Simulation summary

Crystal; Space group; System; Theory; Remark; Result
wurtzite AlN with B on 16.7% of the cation sites, with the dopants confined to every second basal plane; -; stress-free, Al40B8N48 cell; PBEsol; -; "static dielectric constant in the c-plane, strain-clamped 9.43; static relative permittivity ε_r along c at constant strain 10.18"
cubic aluminum; Fm-3m; freestanding (111) thin film (t = 0.69 nm), thickness of 3 atomic planes; RPBE on rescaled r2SCAN geometries; this method missed its lab check on elements' work functions; workfunction ϕ 3.82 eV
surface reaction H2(ads) + Cl(ads) → HCl(ads) + H(ads) on Ru(0001) bearing 6.9 preadsorbed Cl per nm²; -; cell cross-section 1.02 nm^2; rev-vdW-DF2; "this method missed its lab check on clean surfaces' barriers; it binds differently on the clean surface; the clean surface's value is doubtful"; ΔΔE_TS (covered − clean, each vs. gas phase) 1.14 eV
monoclinic HfO2; P21/c; Fe on Hf's site, net spin 4 μB at charge 0 and 5 μB at charge -1; HISS; the spin is unsure; "configuration coordinate displacement ΔQ for the 0/-1 transition 2.52 amu^½ Å; largest atomic displacement between the 0 and -1 charge states 0.20 Å"
(101)-oriented α-cristobalite SiO2 with surface concentrations of 2.4 × 10¹⁴ OSi(CH3)3/cm² and 2.4 × 10¹⁴ OH/cm²; -; "O atom (in O4Ru; bonded to Ru, and to C of the surface) of reacted RuO4 (turned into CH3O4Ru (with CH3 from the slab, on Si)), adsorbed at an areal density of 0.61/nm²"; r2SCAN ΔSCF on r2SCAN+rVV10 geometries; "its lab check passed, but had no case like this; one of several forms of this termination; other products may be lower"; initial-state contribution to the O 1s core-level shift relative to the substrate peak 1.49 eV
amorphous InGaZnO4; -; "O atom (bonded to 1 In, 2 Ga and 1 Zn; to 2 Ga and 1 Zn without the defect; 3.69 Å from the defect) at interstitial H (charge -1; as H on metal; nearest metals In at 1.7 Å, Ga at 1.9 Å, Ga at 2.9 Å, In at 3.4 Å and In at 3.5 Å)"; r2SCAN; "not checked against measurements; a learned potential made the glass; usually not the lowest form at this charge; without the cell's charged background, about 0.2 eV higher per unit of positive charge; with the core hole its sign may differ"; "O 1s binding energy shift without final-state effects, relative to the O average in the defect-free film 0.01 eV; O 1s binding energy shift in the initial-state approximation, relative to the same atom without the defect -0.59 eV"
gas-phase DEA reaction SbCl2(SH) + e⁻ → SbCl(SH)⁻ + Cl; -; -; PBE0-D3(BJ)//ωB97X-D3(BJ); not checked against measurements; 0 K thermochemical threshold energy 1.51 eV
single O adatom on a freestanding 1T-PtS2 monolayer; -; -; r2SCAN+rVV10; not checked against measurements; uncharged-defect formation energy (μ from O2 gas) -0.98 eV